Simulation summary

At the r2SCAN+rVV10 level, an inhibitor layer of phenylphosphonic acid (bound by PhPO3H2 + OH* → PC6H6O3* + H2O) on amorphous SiO2 film surface with an areal OH density of 4.1/nm² (1.45 nm² cell) (remark: this method missed its lab check on layers' densities and losses; one patch of a glass that a learned potential made; the slab has a lower form) shows a mean reaction energy of the molecules added between 0 and 0.7 per nm² of -0.96 eV, a mean reaction energy of the molecules added between 0.7 and 1.4 per nm² of -0.76 eV, a mean reaction energy of the molecules added between 1.4 and 2.1 per nm² of -1.35 eV, a mean reaction energy of the molecules added between 2.1 and 2.8 per nm² of -0.48 eV, a mean reaction energy of the molecules added between 2.8 and 3.4 per nm² of -0.36 eV and a mean reaction energy of the molecules added between 3.4 and 4.1 per nm² of 0.06 eV.

According to rev-vdW-DF2, an ordered monolayer of the thiol C8H18S (R-SH → RS* + ½ H2, R = octyl) on pristine Cu(100) (remark: not checked against measurements; without the metal adatoms that real thiolates bind; a small difference, which magnifies errors) has a reaction energy ΔE_r per molecule inserted into the monolayer (from 3.94 to 4.51 molecules/nm², negative if downhill) of -1.7 eV and a reaction energy ΔE_r per molecule inserted into the monolayer (from 4.51 to 5.26 molecules/nm², negative if downhill) of -1.8 eV.

According to ωB97M-V//r2SCAN+rVV10, an inhibitor layer of pinacolborane (bound by HBpin + H* → BC6H12O2* + H2) on amorphous Al2O3 with 7.2 OH per nm² (1.11 nm² cell) (remark: r2SCAN+rVV10 missed its lab check on layers' densities and losses; one patch of a glass that a learned potential made; the slab has a lower form) has a mean reaction energy of the molecules added between 0 and 0.9 per nm² of -1.69 eV, a mean reaction energy of the molecules added between 0.9 and 1.8 per nm² of -1.87 eV, a mean reaction energy of the molecules added between 1.8 and 2.7 per nm² of -1.62 eV and a mean reaction energy of the molecules added between 2.7 and 3.6 per nm² of -0.90 eV.

At the rev-vdW-DF2 level, an ordered monolayer of the phosphonic acid C8H19O3P (R-PO(OH)2 → RPO3H* + H*, R = octyl, H* on a surface anion) on bare (-111) surface of the monoclinic polymorph of HfO2 (remark: not checked against measurements; a small difference, which magnifies errors; at one density or more, a proton has passed between the heads, so the equation gives their average form; at one density or more, protons moved, so the layer isn't quite the equation's product) shows a reaction energy ΔE_r per molecule inserted into the monolayer (from 2.29 to 4.58 molecules/nm², negative if downhill) of -2.3 eV.